At the rVV10 level, Sn3SeS5 (P3m1, trigonal) (remark: without LO-TO splitting) shows a highest optical phonon frequency at Γ of 323 cm⁻¹. According to r2SCAN, NbTiCN (P-3m1, trigonal) (remark: doubtful) has a bulk resistivity at room temperature of 70.7 μΩ-cm. According to revTPSS, PtLa2CaN (P4/mmm, tetragonal) (remark: doubtful: it includes the strain energy of another functional's geometry) has an E_f of -0.78 eV/atom. According to CHGNet 0.3.0 (machine-learned potential), Ti6O (P-31m) (+2% uniaxial strain along [11-20]) (remark: without LO-TO splitting) has a highest optical phonon frequency at Γ of 198 cm⁻¹. According to r2SCAN+D3(BJ)-ATM, ScRb2CsP2O8 (P-3m1, trigonal) has a volume of 15.3 Å³/atom. At the r2SCAN level, NiGe (P2_13, cubic) shows an electronic density of states near the Fermi level (within about 0.2 eV) of 0.393 states/eV per atom. At the r2SCAN level, Pb2O3 (P2_1/c, monoclinic) (uniaxial strain ε = +2% along [100]) shows a min. optical phonon freq. at Γ (imag. as negative) of 39.20 cm⁻¹, an average ε∞ of 6.513 and an orientationally averaged refractive index in the long-wavelength limit of 2.552. According to PBEsol, GaSr2Si3 (Pmm2, orthorhombic) has an E_f of -0.45 eV/atom. At the HSE06 level, PtLi2In (P4/mmm) (on the lattice of PtAu2In) shows an electronic density of states near the Fermi level (within about 0.2 eV) of 0.297 states/eV per atom and a Fermi-surface average of vF of 9.264 10⁵ m/s. According to LDA, TaHfBa2O6 (Fm-3m, cubic) has an E_f of -3.58 eV/atom. At the HSE06 level, InCuSiSe4 (I-4, tetragonal) (cell parameters taken from CuGaSiSe4) shows a calculated band gap Eg of 2.31 eV. According to WC, ordered Cs0.5Rb0.5GeF3 (Pm, monoclinic) has a volume of 21.1 Å³/atom. At the PBEsol level, AlIn2Y (P4/mmm, tetragonal) shows a bulk resistivity at room temperature of 12.3 μΩ-cm. According to PBEsol, CaSr2O2ClBr (I4mm, tetragonal) has a G_VRH of 26.95 GPa, an aggregate Young's modulus Y (VRH) of 69.80 GPa, a stiffness matrix element C11 of 136.0 GPa, a stiffness matrix element C12 of 45.10 GPa and a stiffness matrix element C13 of 22.48 GPa. At the PBEsol+D3 level, Ca2CdZn3Te6 (P3m1) shows a calculated lowest direct band-gap energy E_dir of 1.225 eV. According to rVV10, V3S5Se (P3m1, trigonal) has a compression modulus of 49 GPa. At the PBEsol level, YLuTaAsO8 (I-4m2) shows a stiffness matrix element C33 of 314.3 GPa, a stiffness matrix element C44 of 40.10 GPa, a Poisson's ratio (Hill) of 0.340, a polycrystalline P-wave velocity of 5.554 km s⁻¹, a S-wave velocity of the polycrystalline material of 2.732 km s⁻¹ and an elastic Debye temperature θD of 383.5 K. According to HSE06, Zn7S2Se2Te3 (C2/m) (on the lattice of Sn7S2Se2Te3) has a calculated band gap Eg of 0.49 eV. At the r2SCAN-L level, Cd5Pt (P-6m2, hexagonal) shows an electronic density of states near the Fermi level (within about 0.2 eV) of 0.343 states/eV per atom. According to PBEsol, MgAs2 (P2_1/m, monoclinic) has an E_f of -0.18 eV/atom. According to HSE06, InCu2LaO4 (P-3m1, trigonal) (ε_biax = -3% in the (0001) plane) has a volume of 15.4 Å³/atom. According to PBEsol, PbHfSi2O8 (I-4m2, tetragonal) has a stiffness matrix element C13 of 134.4 GPa, a stiffness matrix element C33 of 422.8 GPa, a stiffness matrix element C44 of 83.37 GPa, a Poisson's ratio (Hill) of 0.308, a polycrystalline P-wave velocity of 6.543 km s⁻¹ and a S-wave velocity of the polycrystalline material of 3.446 km s⁻¹. According to PBEsol+DMFT, V2Co3 (I4/mmm) (at 8 GPa) has a long-time d-shell moment in the paramagnet (maximum over sites) of 0.432 μB, a largest equal-time local magnetic moment of any d shell of 1.870 μB and a mass enhancement m*/m of 1.612. According to rVV10, CaMgSbCl (R-3m) has a volume of 27.5 Å³/atom.